DFT results

[DFT (PBEsol)] trigonal ordered In0.5Al0.5Sb in P3m1: lowest zone-center optical phonon frequency (negative if imaginary) = 35.24 1/cm